| Formula | Space group | Theory | Result | expt. |
|---|---|---|---|---|
| Cu3Si | I4/mmm | LDA | volume per atom 11.3 A^3/atom | - |
| Mg2TiO4 | C2/m | HSE06+BSE | binding energy E_bind of the lowest momentum-direct exciton 1.025 eV; lowest bright exciton energy 3.618 eV; refractive index at λ = 589 nm from the Bethe–Salpeter equation 2.119 | Mg2TiO4 (cubic, Fd-3m): refractive index = 1.959 (at 589 nm) |